Crystal, System, Functional, Remark, Average interatomic distance in the bonds that stretch [Å]
2×1-reconstructed (100) face of silicon with one hydrogen atom chemisorbed on every dimer atom, "band of the C-C stretch of CH bonded to two C and Hf (2 modes per cell) at the reacting site after the step Si-H* + HfCp(NMe2)3 → Si-Hf(C5H5)(NMe2)2* + HNMe2, supercell cross-section 1.2 nm²", rev-vdW-DF2, the product may have lower forms, 1.421
"SiO₂(101) (α-cristobalite, 4.9 single silanols/nm²)", "band of the O-H stretch of OH bonded to Hf and Si (one mode per cell) at the reacting site after the step O-H* + Hf(NEtMe)4 → O-Hf(NEtMe)3* + HNEtMe, supercell cross-section 1.6 nm²", rev-vdW-DF2, the product may have lower forms, 0.977